First-principles data

Q: What does DFT (LDA) give for W3Al (#71)?
A: The mean density of states in a window of roughly ±0.2 eV centred on E_F is 0.637 states/eV per atom and the ⟨v_F⟩ is 4.242 10⁵ m/s.

Q: What does EV93 give for Ga3PdRh2La2 (#38)?
A: The mean density of states in a window of roughly ±0.2 eV centred on E_F is 0.713 states/eV per atom.

Q: What does DFT (LDA) give for AlCo7 (#225) ((001) plane strained biaxially by +1.6%, remaining dimensions unchanged)?
A: The mean density of states in a window of roughly ±0.2 eV centred on E_F is 1.471 states/eV per atom, the spin polarisation in the vicinity of the Fermi level is -64.71 % and the highest spin moment of any atom is 1.468 Bohr magnetons.

Task: estimate the optPBE-vdW result for PbCuAgY (#216).
Answer: mean density of states in a window of roughly ±0.2 eV centred on E_F 0.358 states/eV per atom and ⟨v_F⟩ 8.206 10⁵ m/s

Q: What does DFT-PBEsol give for AlIn2Se4 (#82) ((001) plane strained biaxially by +1.5%, remaining dimensions unchanged)?
A: The mean density of states in a window of roughly ±0.2 eV centred on E_F is 0.331 states/eV per atom, the strain energy per atom is 1.643 meV atom⁻¹ and the mean in-plane stress σ_∥ (positive = tensile) is 0.780 GPa.

Q: What does MS2 give for GaNi2W (#123)?
A: The mean density of states in a window of roughly ±0.2 eV centred on E_F is 0.784 states/eV per atom and the ⟨v_F⟩ is 4.043 10⁵ m/s.

Task: estimate the rSCAN result for AlAuNb2 (#139).
Answer: mean density of states in a window of roughly ±0.2 eV centred on E_F 0.698 states/eV per atom and ⟨v_F⟩ 4.226 10⁵ m/s

Task: estimate the DFT-PBEsol result for PtPdRh6 (#65).
Answer: mean density of states in a window of roughly ±0.2 eV centred on E_F 1.472 states/eV per atom, Voigt–Reuss–Hill shear modulus 148.3 GPa, Young's modulus (Voigt–Reuss–Hill average) 378.9 GPa, ν_VRH 0.277, longitudinal wave velocity of the polycrystalline aggregate 5.904 km/s and polycrystalline transverse sound velocity 3.277 km/s

Q: What does DFT-HSE06 give for InAuAg2 (#123)?
A: The mean density of states in a window of roughly ±0.2 eV centred on E_F is 0.239 states/eV per atom and the ⟨v_F⟩ is 14.42 10⁵ m/s.

Task: estimate the DFT (LDA) result for BiVO3 (#221) (remark: not the ground state).
Answer: mean density of states in a window of roughly ±0.2 eV centred on E_F 0.547 states/eV per atom and highest spin moment of any atom 0.000 Bohr magnetons

Task: estimate the DFT-r2SCAN result for Fe3GaZn2 (P4/mmm) (remark: doubtful).
Answer: mean density of states in a window of roughly ±0.2 eV centred on E_F 0.504 states/eV per atom and spin polarisation in the vicinity of the Fermi level -33.68 %

Q: What does DFT-PBEsol give for Mo5TiGe2 (#115) (at a pressure of 12 GPa)?
A: The mean density of states in a window of roughly ±0.2 eV centred on E_F is 0.436 states/eV per atom.

Q: What does DFT-r2SCAN give for Zr4TiMg5 (P4/mmm)?
A: The mean density of states in a window of roughly ±0.2 eV centred on E_F is 0.604 states/eV per atom.

Task: estimate the DFT-PBEsol result for InCuAuHf (#216) (constrained to the HfPdCuIn lattice).
Answer: mean density of states in a window of roughly ±0.2 eV centred on E_F 0.325 states/eV per atom, Voigt–Reuss–Hill shear modulus 43.79 GPa, Young's modulus (Voigt–Reuss–Hill average) 121.6 GPa, second-order elastic constant C11 204.2 GPa, second-order elastic constant C12 171.5 GPa and second-order elastic constant C44 82.51 GPa

Q: What does TPSS give for WSi (#198) (uniaxial strain ∥ [111]: +3%)?
A: The mean density of states in a window of roughly ±0.2 eV centred on E_F is 0.597 states/eV per atom.

Q: What does DFT-r2SCAN give for Ni3ZrGe2Si2 (#6) (+3.6% [010]/[100] shear strain)?
A: The mean density of states in a window of roughly ±0.2 eV centred on E_F is 0.367 states/eV per atom, the strain energy per atom is 3.467 meV atom⁻¹ and the shear stress τ is 2.150 GPa.

Q: What does DFT (LDA) give for Ni5Mg (#189)?
A: The mean density of states in a window of roughly ±0.2 eV centred on E_F is 1.437 states/eV per atom, the spin polarisation in the vicinity of the Fermi level is -60.88 %, the highest spin moment of any atom is 0.421 Bohr magnetons, the MAE (positive for easy axis) is 0.021 meV atom⁻¹, the magnetocrystalline anisotropy energy density (positive for an easy axis) is 0.293 MJ/m³ and the M_orb for the most magnetic atomic species is 0.035 Bohr magnetons.

Task: estimate the vdW-DF-C09 result for PtTaS4 (#10) (constrained to the VPtS4 lattice).
Answer: mean density of states in a window of roughly ±0.2 eV centred on E_F 0.548 states/eV per atom

Task: estimate the DFT-PBEsol result for PbAlMn (#129) (constrained to the MnAlGe lattice).
Answer: mean density of states in a window of roughly ±0.2 eV centred on E_F 0.565 states/eV per atom, spin polarisation in the vicinity of the Fermi level -65.28 %, highest spin moment of any atom 1.646 Bohr magnetons and M_orb for the most magnetic atomic species 0.023 Bohr magnetons

Task: estimate the r²SCAN-L result for Pt3YbB2 (#191).
Answer: mean density of states in a window of roughly ±0.2 eV centred on E_F 0.290 states/eV per atom

Q: What does DFT-PBEsol give for GeSiC (#119) ((001) biaxial strain, ε = +1.5%)?
A: The mean density of states in a window of roughly ±0.2 eV centred on E_F is 0.214 states/eV per atom, the strain energy per atom is 3.200 meV atom⁻¹ and the mean in-plane stress σ_∥ (positive = tensile) is 2.149 GPa.

Task: estimate the DFT-PBEsol result for CdCu7 (#225).
Answer: mean density of states in a window of roughly ±0.2 eV centred on E_F 0.312 states/eV per atom

Task: estimate the r²SCAN+SOC result for orthorhombic NiSe2.
Answer: mean density of states in a window of roughly ±0.2 eV centred on E_F 0.594 states/eV per atom

Task: estimate the r²SCAN+SOC result for GaZn2Y3 (#164) ((0001) biaxial strain, ε = +2.4%).
Answer: mean density of states in a window of roughly ±0.2 eV centred on E_F 0.741 states/eV per atom, strain energy per atom 12.46 meV atom⁻¹ and mean in-plane stress σ_∥ (positive = tensile) 3.500 GPa